Calculated properties

1. amorphous Al2O3 (7.2 OH/nm²) after O-H* + RuCp2 → O-Ru(C5H5)* + CpH, H2 adsorbed, simulation cell cross-section 1.11 nm²: r2SCAN+rVV10 (remark: a bond of the adsorbed molecule is much longer than in the gas; one patch of a glass that a learned potential made; the slab has a lower form) difference in cell dipole moment, after minus before adsorption (positive if its positive end points outward) 0.16 e Å, vibrational zero-point term in the adsorption energy 0.16 eV, harmonic entropy change of adsorption, ΔS_ads(250 °C, 1 bar) -127 J/(mol K)
2. native molybdenum oxide, modeled as amorphous MoO3 with 4.1 OH groups per nm², compared with amorphous SiO2 with 4.1 OH groups per nm², initial uptake of bis(cyclopentadienyl)ruthenium with no inhibitor, precursor pressure at the surface 10 Pa: transition-state theory on r2SCAN+rVV10 (no better than guessing on published processes) (remark: this method missed its lab check on sticking probabilities; first steps on ideal surfaces, not a film's selectivity; one patch of a glass that a learned potential made; the slab has a lower form; this approach missed its lab check on selectivity; uptake on oxidised Mo is rough) decades of uptake selectivity, oxidised Mo over SiO2, at 250 °C 6.1, decades of uptake selectivity, oxidised Mo over SiO2, at 350 °C 4.5
3. Ru (0001), bare, HfCl4 adsorbed on a full inhibitor layer of octylphosphonic acid (bound by OctPO3H2 → PC8H18O3* + ½ H2; 5.7 per nm²), less one molecule per cell,, simulation cell cross-section 1.57 nm²: transition-state theory on rev-vdW-DF2//r2SCAN+rVV10 (remark: not checked against measurements; the adsorbed precursor has a lower state, perhaps behind a barrier; the reference layer relaxed to a lower form; with estimated vibrations) E_a(molecular desorption, 250 °C) in the Arrhenius rate law 0.49 eV, log10 of the molecular desorption rate constant in s⁻¹ at 150 °C 10.6, log10 of the molecular desorption rate constant in s⁻¹ at 250 °C 11.8, log10 of the molecular desorption rate constant in s⁻¹ at 350 °C 12.5
4. (101)-oriented α-cristobalite SiO2 capped with 4.9 Cl atoms per nm² of surface, reaction Cl* + RuO4 → RuO4Cl* (bound by one of its O in the place of that Cl), cell footprint 1.63 nm², gas pressure set to 10 Pa: transition-state theory on HSE06-D3(BJ)//r2SCAN+rVV10 (remark: r2SCAN+rVV10 missed its lab check on sticking probabilities) Arrhenius activation energy of the reaction from the adsorbed state at 250 °C 1.47 eV, log10 of the surface reaction rate constant relative to the adsorbed state, k in s⁻¹, T = 250 °C -2.9, log10 k_r (reverse reaction, k_r in s⁻¹) at 250 °C 5.3, log10 of the forward rate per site in s⁻¹ at 250 °C, ignoring the reverse reaction -10.7
5. GaN(0001) with θ(OH) = 0.75 and θ(H2O) = 0.25 per top-layer Ga atom, bis(ethylcyclopentadienyl)ruthenium adsorbed, simulation cell cross-section 1.05 nm²: HSE06-D3(BJ)//r2SCAN+rVV10 (remark: not checked against measurements; the polar slab has an unscreened field; the slab has a lower form) energy of molecular adsorption, with negative values meaning bound -0.85 eV
6. aminated monoclinic HfO2(001), with 3.8 bridging NH2 and 3.8 bridging OH per nm², reaction C6H6N* + H* → aniline at a full inhibitor layer of aniline (bound by aniline + NH2* → C6H6N* + NH3; 3.8 per nm²), 1.06 nm² cell: transition-state theory on r2SCAN+rVV10 (remark: this method missed its lab check on layers' densities and losses; the slab has a lower form) Arrhenius activation energy E_a,f of the forward step, T = 250 °C 0.76 eV, forward log10 A (A in s⁻¹, 250 °C) 13.4, log10 of the first-order rate constant of the forward reaction in s⁻¹ at 250 °C 6.1, log10 k_r (reverse reaction, k_r in s⁻¹) at 250 °C 6.3, Arrhenius activation energy for product desorption into the gas phase at 250 °C 1.59 eV, log10 of the pre-exponential factor for product desorption in s⁻¹ at 250 °C 18.0
7. Si(100)-(2×1), with one H on each dimer atom, carrying the product of Ru(chd)(CO)3 → Ru(chd)(CO)2* + CO, H2 adsorbed, simulation cell cross-section 1.18 nm²: transition-state theory on ωB97M-V//r2SCAN+rVV10 (remark: not checked against measurements) log10 of the molecular desorption rate constant in s⁻¹ at 150 °C 12.5, log10 of the molecular desorption rate constant in s⁻¹ at 250 °C 12.5, log10 of the molecular desorption rate constant in s⁻¹ at 350 °C 12.5, log10 of the molecular desorption rate constant in s⁻¹ at 450 °C 12.4
8. Si0.5Ge0.5(100), with OH on each dimer's Si and H on its Ge, on alternate sides of the row, reaction O-[C3H9Si]* + MoCl5 → O-MoCl4* + [C3H9Si]Cl at a full inhibitor layer of (dimethylamino)trimethylsilane (bound by SiMe3(NMe2) + H* → SiC3H9* + C2H7N; 3.3 per nm²), less one molecule per cell,, 1.22 nm² cell, gas at 10 Pa: transition-state theory on r2SCAN+rVV10 (remark: not checked against measurements; an electron may have moved between the precursor and the surface; one random arrangement of the alloy; with estimated vibrations) log10(ν / s⁻¹) of the reaction out of the adsorbed state at 400 °C 11.6, log10 of the surface reaction rate constant relative to the adsorbed state, k in s⁻¹, T = 400 °C -5.6
9. W (110), bare, reaction MoO2Cl2 → MoOCl2* + O* at a full inhibitor layer of aniline (bound by aniline → C6H6N* + ½ H2; 2.7 per nm²), simulation cell cross-section 1.48 nm²: rev-vdW-DF2//r2SCAN+rVV10 (remark: not checked against measurements; a higher saddle may lie on the way; from a constrained structure, not a true saddle; other bonds change too) apparent activation energy relative to the separated reactants -2.58 eV, ΔE_TS = E_TS(with inhibitor) − E_TS(without inhibitor), best site on each surface 1.79 eV
10. TiN (100), bare, reaction MoCl5 → MoCl4* + Cl* at a full inhibitor layer of butanoic acid (bound by nPrCOOH → C4H7O2* + ½ H2; 5.6 per nm²), simulation cell cross-section 1.78 nm²: optB88-vdW//r2SCAN+rVV10 (remark: not checked against measurements; an unconfirmed saddle) apparent activation energy relative to the separated reactants 0.67 eV, ΔE_TS = E_TS(with inhibitor) − E_TS(without inhibitor), best site on each surface 5.73 eV
11. β-Si3N4(0001) with 6.0 OH and 6.0 NH per nm², carrying the product of O-H* + RuCpEt(CO)2 → O-Ru(C5H5)(CO)2* + C2H6, reaction Ru(C5H5)(CO)2* + H2 → RuH(C5H5)(CO)2* + H* (with that H on an atom that held the fragment), simulation cell cross-section 1.50 nm²: ωB97M-V//r2SCAN+rVV10 (remark: not checked against measurements; a product has no bond to the surface, and might desorb; other bonds change too; the slab has a lower form) annealed-surface reaction energy, separated reactants to adsorbed products -0.87 eV
12. Cu (111), bare, HfCl4 adsorbed on a full inhibitor layer of phenol (bound by phenol → C6H5O* + ½ H2; 4.7 per nm²), less one molecule per cell,, simulation cell cross-section 1.48 nm²: transition-state theory on optB88-vdW//r2SCAN+rVV10 (remark: not checked against measurements; the inhibitors move aside, over an unknown barrier; with estimated vibrations) E_a(molecular desorption, 250 °C) in the Arrhenius rate law 0.59 eV, log10 of the molecular desorption rate constant in s⁻¹ at 150 °C 9.8, log10 of the molecular desorption rate constant in s⁻¹ at 250 °C 11.1, log10 of the molecular desorption rate constant in s⁻¹ at 350 °C 12.0